First-principles data

DFT (r2SCAN) run on Ta2Ni3Zn [P63/mmc] finished: formation energy = -0.2 eV per atom